GGA-PBEsol predicts that CsZr2Te3 (space group P-6m2) has a mass density of 6.65 g/cc and a total DOS at the Fermi energy of 0.84 per eV per atom.
r²SCAN gives Sr3(BO3)2 (strontium orthoborate) (space group R-3c) a mass density of 4.26 g/cc, an energy relative to competing phases of -80 meV atom⁻¹ and an atomisation energy per atom of 6.26 eV atom⁻¹.
GGA-PBE predicts that BaRh (space group Cmcm) has a mass density of 6.42 g/cc, an atomisation energy per atom of 3.98 eV atom⁻¹ and a total DOS at the Fermi energy of 0.74 per eV per atom.
Experiment gives As2Te3 (C2/m) a density of 6 g/cm³ (300 K) and a cohesive energy of 2.64 eV per atom (heats of formation). r²SCAN+rVV10 gives α-As2Te3 (space group C2/m) a mass density of 6.04 g/cc, an energy relative to competing phases of -7 meV atom⁻¹ and an atomisation energy per atom of 2.73 eV atom⁻¹.
r²SCAN gives RbAl(OH)4 (space group I-4) a mass density of 2.45 g/cc and an atomisation energy per atom of 4.25 eV atom⁻¹.
r²SCAN+rVV10 gives Hf2N2Po (space group P-3m1) a mass density of 11.72 g/cc, an energy relative to competing phases of 69 meV atom⁻¹, an atomisation energy per atom of 6.62 eV atom⁻¹ and a total DOS at the Fermi energy of 0.16 per eV per atom.
When AlTaO4 (alumotantite, Pbcn) is measured, the density is 7.47 g/cm³. r²SCAN+rVV10 predicts that AlTaO4 (space group Cmmm) has a mass density of 7.34 g/cc, an energy relative to competing phases of 60 meV atom⁻¹ and an atomisation energy per atom of 7.12 eV atom⁻¹.
r²SCAN+rVV10 predicts that ThNBr (thorium nitride bromide) (space group P4/nmm) has a mass density of 8.52 g/cc and an atomisation energy per atom of 6.48 eV atom⁻¹.
Experiment gives LaS (Fm-3m) a density of 5.75 g/cm³ (293 K) and a cohesive energy of 281.16 kcal/mol. r²SCAN predicts that CsCl-type lanthanum monosulfide has a mass density of 6.13 g/cc, an energy relative to competing phases of 311 meV atom⁻¹, an atomisation energy per atom of 5.57 eV atom⁻¹ and a total DOS at the Fermi energy of 0.44 per eV per atom.
Experimentally, NiPtF6 (R-3) has a density of 6.35 g/cm³ (LiSbF6 type, powder). r²SCAN gives NiPtF6 (space group R-3) a mass density of 6.42 g/cc, an energy relative to competing phases of -86 meV atom⁻¹ and an atomisation energy per atom of 3.78 eV atom⁻¹.
r²SCAN+rVV10 predicts that NaBiTeO6 (space group P312) has a mass density of 6.08 g/cc, an energy relative to competing phases of 91 meV atom⁻¹ and an atomisation energy per atom of 3.81 eV atom⁻¹.
GGA-PBE predicts that Sc3Ir (space group Pm-3m) has a mass density of 6.90 g/cc, an energy relative to competing phases of 266 meV atom⁻¹, an atomisation energy per atom of 5.30 eV atom⁻¹ and a total DOS at the Fermi energy of 1.57 per eV per atom.
r²SCAN predicts that TmCuSi (space group P-6m2) (without spin polarization) has a mass density of 8.03 g/cc and a total DOS at the Fermi energy of 0.496 per eV per atom.
GGA-PBE gives SrRu2Si2 (space group I4/mmm) a mass density of 6.22 g/cc, an energy relative to competing phases of -155 meV atom⁻¹, an atomisation energy per atom of 5.51 eV atom⁻¹ and a total DOS at the Fermi energy of 0.39 per eV per atom.
rev-vdW-DF2 predicts that HgICl (space group Pmmn) has a mass density of 5.95 g/cc and an energy relative to competing phases of 34 meV atom⁻¹.
GGA-PBE gives CsPt2Si (space group R-3m) a mass density of 8.65 g/cc, an energy relative to competing phases of 146 meV atom⁻¹, an atomisation energy per atom of 4.48 eV atom⁻¹ and a total DOS at the Fermi energy of 0.42 per eV per atom.
Experiment gives PtO2 (P-3m1) a density of 10.2 g/cm³. r²SCAN+rVV10 gives CdI2-type platinum dioxide a mass density of 11.10 g/cc, an energy relative to competing phases of 69 meV atom⁻¹ and an atomisation energy per atom of 4.54 eV atom⁻¹.
In the lab, Na3PO4 (P-421c) shows a cohesive energy of 3550.7 kJ/mol, or 4.6 eV per atom (298 K). r²SCAN gives Na3PO4 (space group P-43n) a mass density of 2.66 g/cc, an energy relative to competing phases of 46 meV atom⁻¹ and an atomisation energy per atom of 4.57 eV atom⁻¹.
GGA-PBE predicts that Ni3Pt2Be2 (space group I4/mmm) has a mass density of 12.36 g/cc, an atomisation energy per atom of 4.96 eV atom⁻¹ and a total DOS at the Fermi energy of 0.93 per eV per atom.
r²SCAN+rVV10 gives SrMo2O5(SeO3)2 (space group P-1) a mass density of 4.40 g/cc, an energy relative to competing phases of -4 meV atom⁻¹ and an atomisation energy per atom of 5.04 eV atom⁻¹.
r²SCAN predicts that ScInS2 (space group R-3m) has a mass density of 4.10 g/cc and an atomisation energy per atom of 4.58 eV atom⁻¹.
r²SCAN predicts that Th4Co4Ge12H (space group Cm) (without spin polarization) has a mass density of 9.20 g/cc, an atomisation energy per atom of 4.80 eV atom⁻¹ and a total DOS at the Fermi energy of 0.243 per eV per atom.
r²SCAN+rVV10 predicts that Ba3InN (space group Pm-3m) has a mass density of 5.22 g/cc, an atomisation energy per atom of 3.37 eV atom⁻¹ and a total DOS at the Fermi energy of 0.71 per eV per atom.
r²SCAN gives CsLi2VO4 (space group Imm2) a mass density of 2.96 g/cc, an energy relative to competing phases of 109 meV atom⁻¹ and an atomisation energy per atom of 4.88 eV atom⁻¹.
r²SCAN gives Rb2ThH6 (space group P-62m) a mass density of 4.34 g/cc, an energy relative to competing phases of -3 meV atom⁻¹ and an atomisation energy per atom of 2.80 eV atom⁻¹.
r²SCAN gives Zr2AlSi (space group Amm2) a mass density of 5.25 g/cc, an energy relative to competing phases of 25 meV atom⁻¹, an atomisation energy per atom of 5.69 eV atom⁻¹ and a total DOS at the Fermi energy of 0.48 per eV per atom.
r²SCAN predicts that SmRhSb (space group Pnma) has a mass density of 9.45 g/cc, an energy relative to competing phases of -50 meV atom⁻¹ and a total DOS at the Fermi energy of 0.54 per eV per atom.
DFT-LDA gives V4CuGe3 (space group I4/mcm) a mass density of 7.83 g/cc and a total DOS at the Fermi energy of 0.60 per eV per atom.
rev-vdW-DF2 gives Li2PbZn3Cl12 (space group P2/m) a mass density of 3.24 g/cc and an energy relative to competing phases of 37 meV atom⁻¹.
r²SCAN+rVV10 predicts that VPt (space group P4/mmm) has a mass density of 14.58 g/cc, an energy relative to competing phases of 43 meV atom⁻¹, an atomisation energy per atom of 6.16 eV atom⁻¹ and a total DOS at the Fermi energy of 0.65 per eV per atom.
r²SCAN predicts that GaHf2N3 (space group R-3m) has a mass density of 9.76 g/cc, an energy relative to competing phases of 173 meV atom⁻¹, an atomisation energy per atom of 6.35 eV atom⁻¹ and a total DOS at the Fermi energy of 0.08 per eV per atom.
r²SCAN gives CaYPd2 (space group R3) a mass density of 6.06 g/cc, an atomisation energy per atom of 4.35 eV atom⁻¹ and a total DOS at the Fermi energy of 0.37 per eV per atom.